Calculated properties

formula & case & functional & remark & result \\
\hline
hydroxylated wurtzite ZnO(0001), with 5.6 bridging OH per nm² & surface O atom (bonded to H and Zn, and to Zn of the adsorbate; 0.6 Å above the adsorbate-free surface's top heavy atom) beside the adsorbed product of the step O-H* + ZnEt2 → O-ZnEt* + C2H6, coverage 0.92 per nm² & HSE06 ΔSCF on r2SCAN+rVV10 geometries & its lab check passed, but had no case like this; the slab has an unscreened polarization field; the slab's own field lowers the top's lines by roughly 0.2 eV against the substrate's; the product may have lower forms & EB(O 1s) (adsorbate-free surface E_vac = 0, calibrated to one experimental line) 534.70 eV; O 1s chemical shift referenced to the substrate's own O 1s line 1.58 eV \\
originally bare rutile-type TiO2(110) slab with 3.5 O nm⁻² removed and 2 F added in place of each & periodic surface cell, 1.15 nm² in area & r2SCAN+rVV10 & sensitive to the slab's thickness & mean QTAIM (Bader) atomic charge of added F bonded to 2 Ti -0.70 e; mean F-Ti bond distance for added F coordinated to 2 Ti 1.980 Å \\